First-principles data

| Crystal | Case | Functional | Remark | Vertical -1 → 0 trap level referenced to the VBM of 4H-SiC [eV] | Relaxation energy after the vertical transition from charge -1 to 0 [eV] | ΔQ between the relaxed geometries of charge states 0 and -1 [amu^½ Å] |
|---|---|---|---|---|---|---|
| interstitial oxygen near the 4H-SiC(1-100)/SiO₂ interface | 0.1 Å into the amorphous SiO2 from interface 2, bonded to 1 C + 2 Si at charge +2, bonded to 2 Si at charge -2 | hybrid DFT (HSE06) | one site in one model; one charge is only metastable; its rebonding leaves an atom further out short of a bond; its depth differs with its charge; this method missed its lab check; includes rebonding | 0.63 | 2.79 | 12.5 |